Computed values

hybrid DFT (HSE06) run on MgNiCoF6 (P-31c) finished: high-frequency dielectric constant = 2.29, index of refraction (n) = 1.51, birefringence Δn = 0.024, R (below Eg) = 0.042, electronic contribution to the polarizability = 7.10 Å³ per formula unit
hybrid DFT (HSE06) run on kyanite-type Al2GeO5 (P-1, triclinic) finished: high-frequency dielectric constant = 3.10, index of refraction (n) = 1.76, birefringence Δn = 0.011, R (below Eg) = 0.076, electronic contribution to the polarizability = 7.61 Å³ per formula unit
hybrid DFT (HSE06) run on cubic Y2O3 (Ia-3) finished: high-frequency dielectric constant = 3.54, index of refraction (n) = 1.88, birefringence Δn = 0.000, R (below Eg) = 0.094, electronic contribution to the polarizability = 8.17 Å³ per formula unit [lab value: electronic permittivity = 3.64, refractive index = 1.89 (cubic C-type (bixbyite), at 1050 nm)]
PBEsol+U run on LaMoO4 (C2/c, monoclinic) finished: high-frequency dielectric constant = 5.43, ionic dielectric constant = 18.2, index of refraction (n) = 2.33, birefringence Δn = 0.147, R (below Eg) = 0.159, electronic contribution to the polarizability = 11.5 Å³ per formula unit
DFT (r2SCAN) run on Rb2S2O3·H2O (C2/m, monoclinic) (remark: has imaginary modes) finished: high-frequency dielectric constant = 2.60, index of refraction (n) = 1.61, birefringence Δn = 0.086, R (below Eg) = 0.055, electronic contribution to the polarizability = 13.7 Å³ per formula unit, maximum polar-mode LO frequency ωLO = 3780 1/cm
DFT (r2SCAN) run on Ba3SrSi8O8N8 (P1, triclinic) finished: high-frequency dielectric constant = 3.44, ionic dielectric constant = 7.55, index of refraction (n) = 1.85, birefringence Δn = 0.058, R (below Eg) = 0.090, electronic contribution to the polarizability = 40.5 Å³ per formula unit
DFT (r2SCAN) run on BaLaZnNbO6 (P1, triclinic) finished: high-frequency dielectric constant = 4.82, ionic dielectric constant = 34.2, index of refraction (n) = 2.20, birefringence Δn = 0.040, R (below Eg) = 0.140, electronic contribution to the polarizability = 17.7 Å³ per formula unit
r²SCAN+U and HSE06 run on KCoO2 (P4/nmm) finished: high-frequency dielectric constant = 3.62, ionic dielectric constant = 4.82, index of refraction (n) = 1.90, birefringence Δn = 0.039, R (below Eg) = 0.097, electronic contribution to the polarizability = 6.36 Å³ per formula unit
r²SCAN+U and HSE06 run on hematophanite-type Pb4Fe3O8Br (remark: has imaginary modes) finished: high-frequency dielectric constant = 6.18, index of refraction (n) = 2.49, birefringence Δn = 0.043, R (below Eg) = 0.182, electronic contribution to the polarizability = 36.6 Å³ per formula unit, maximum polar-mode LO frequency ωLO = 695 1/cm
hybrid DFT (HSE06) run on MgAl2TeO6 (C2/c, monoclinic) finished: high-frequency dielectric constant = 3.54, index of refraction (n) = 1.88, birefringence Δn = 0.083, R (below Eg) = 0.094, electronic contribution to the polarizability = 12.6 Å³ per formula unit
r²SCAN and r²SCAN+rVV10 run on Lu2CdSe4 (Fd-3m, cubic) finished: high-frequency dielectric constant = 6.52, ionic dielectric constant = 6.69, index of refraction (n) = 2.55, birefringence Δn = 0.000, R (below Eg) = 0.191, electronic contribution to the polarizability = 29.4 Å³ per formula unit
hybrid DFT (HSE06) run on Ca4P6O19 (P-1, triclinic) finished: high-frequency dielectric constant = 2.52, index of refraction (n) = 1.59, birefringence Δn = 0.014, R (below Eg) = 0.051, electronic contribution to the polarizability = 29.9 Å³ per formula unit
PBEsol+U run on Sr2Co(BO3)2 (C2/m) finished: high-frequency dielectric constant = 3.62, ionic dielectric constant = 7.66, index of refraction (n) = 1.90, birefringence Δn = 0.115, R (below Eg) = 0.097, electronic contribution to the polarizability = 13.7 Å³ per formula unit
DFT (r2SCAN) run on LiInSiO4 (Pnma, orthorhombic) finished: high-frequency dielectric constant = 3.13, ionic dielectric constant = 6.08, index of refraction (n) = 1.77, birefringence Δn = 0.034, R (below Eg) = 0.077, electronic contribution to the polarizability = 7.65 Å³ per formula unit
r²SCAN+U and HSE06 run on BaCo3V2O8(OH)2 (R-3m, rhombohedral) (remark: has imaginary modes) finished: high-frequency dielectric constant = 3.82, index of refraction (n) = 1.96, birefringence Δn = 0.001, R (below Eg) = 0.105, electronic contribution to the polarizability = 24.6 Å³ per formula unit, maximum polar-mode LO frequency ωLO = 3209 1/cm
hybrid DFT (HSE06) run on RbSm3F10 (Fm-3m, cubic) finished: high-frequency dielectric constant = 2.31, index of refraction (n) = 1.52, birefringence Δn = 0.000, R (below Eg) = 0.043, electronic contribution to the polarizability = 15.2 Å³ per formula unit
DFT (r2SCAN) run on Li2CaGeO4 (I-42m) finished: high-frequency dielectric constant = 3.12, ionic dielectric constant = 6.38, index of refraction (n) = 1.77, birefringence Δn = 0.012, R (below Eg) = 0.077, electronic contribution to the polarizability = 8.55 Å³ per formula unit
hybrid DFT (HSE06) run on TbCu3Fe4O12 (Im-3) finished: high-frequency dielectric constant = 7.81, index of refraction (n) = 2.79, birefringence Δn = 0.000, R (below Eg) = 0.224, electronic contribution to the polarizability = 33.1 Å³ per formula unit
r²SCAN+U and HSE06 run on ZnMnSiO4 (Cmcm, orthorhombic) finished: high-frequency dielectric constant = 3.32, ionic dielectric constant = 7.87, index of refraction (n) = 1.82, birefringence Δn = 0.036, R (below Eg) = 0.085, electronic contribution to the polarizability = 7.99 Å³ per formula unit
r²SCAN+U and HSE06 run on CrWO3 (P21/c, monoclinic) finished: high-frequency dielectric constant = 8.41, ionic dielectric constant = 5.63, index of refraction (n) = 2.90, birefringence Δn = 0.585, R (below Eg) = 0.237, electronic contribution to the polarizability = 9.53 Å³ per formula unit
hybrid DFT (HSE06) run on SiB3 (Imma) finished: high-frequency dielectric constant = 9.62, index of refraction (n) = 3.10, birefringence Δn = 0.483, R (below Eg) = 0.262, electronic contribution to the polarizability = 7.21 Å³ per formula unit
hybrid DFT (HSE06) run on AgCrSe2 (R3m, rhombohedral) finished: high-frequency dielectric constant = 11.4, index of refraction (n) = 3.38, birefringence Δn = 0.273, R (below Eg) = 0.295, electronic contribution to the polarizability = 14.8 Å³ per formula unit
hybrid DFT (HSE06) run on Tb3ReO7 (Amm2, orthorhombic) finished: high-frequency dielectric constant = 4.49, index of refraction (n) = 2.12, birefringence Δn = 0.036, R (below Eg) = 0.129, electronic contribution to the polarizability = 18.5 Å³ per formula unit
DFT (r2SCAN) run on Nd5O4(TeO3)2Cl3 (C2/m, monoclinic) finished: high-frequency dielectric constant = 3.80, ionic dielectric constant = 13.8, index of refraction (n) = 1.95, birefringence Δn = 0.112, R (below Eg) = 0.103, electronic contribution to the polarizability = 42.5 Å³ per formula unit
DFT (r2SCAN) run on SrGa4O7 (Pmn21, orthorhombic) finished: high-frequency dielectric constant = 3.16, ionic dielectric constant = 8.76, index of refraction (n) = 1.78, birefringence Δn = 0.008, R (below Eg) = 0.078, electronic contribution to the polarizability = 16.9 Å³ per formula unit
hybrid DFT (HSE06) run on Li2BaMg(PO4)2 (P-3, trigonal) finished: high-frequency dielectric constant = 2.75, index of refraction (n) = 1.66, birefringence Δn = 0.019, R (below Eg) = 0.061, electronic contribution to the polarizability = 13.7 Å³ per formula unit
hybrid DFT (HSE06) run on Rb2RuO4 (Pnma, orthorhombic) finished: high-frequency dielectric constant = 2.77, index of refraction (n) = 1.67, birefringence Δn = 0.032, R (below Eg) = 0.062, electronic contribution to the polarizability = 12.3 Å³ per formula unit
hybrid DFT (HSE06) run on Ba3GeO5 (R3m, rhombohedral) finished: high-frequency dielectric constant = 3.21, index of refraction (n) = 1.79, birefringence Δn = 0.010, R (below Eg) = 0.080, electronic contribution to the polarizability = 17.7 Å³ per formula unit [lab value: Ba3GeO5 (tetragonal): refractive index = 1.91 (at 589 nm, greatest principal value)]
hybrid DFT (HSE06) run on Y2WO6 (P2/c, monoclinic) finished: high-frequency dielectric constant = 4.22, index of refraction (n) = 2.05, birefringence Δn = 0.085, R (below Eg) = 0.119, electronic contribution to the polarizability = 13.8 Å³ per formula unit
r²SCAN and PBEsol+U run on Mg3CrN3 (Cmcm, orthorhombic) (remark: has imaginary modes) finished: high-frequency dielectric constant = 8.97, index of refraction (n) = 3.00, birefringence Δn = 0.872, R (below Eg) = 0.249, electronic contribution to the polarizability = 14.1 Å³ per formula unit, maximum polar-mode LO frequency ωLO = 905 1/cm
r²SCAN+U and HSE06 run on FeV3O8 (Cm, monoclinic) finished: high-frequency dielectric constant = 5.70, ionic dielectric constant = 16.7, index of refraction (n) = 2.39, birefringence Δn = 0.279, R (below Eg) = 0.168, electronic contribution to the polarizability = 20.1 Å³ per formula unit
r²SCAN and r²SCAN+rVV10 run on Tl2O (R-3m, rhombohedral) finished: high-frequency dielectric constant = 12.4, ionic dielectric constant = 15.0, index of refraction (n) = 3.52, birefringence Δn = 0.238, R (below Eg) = 0.311, electronic contribution to the polarizability = 12.8 Å³ per formula unit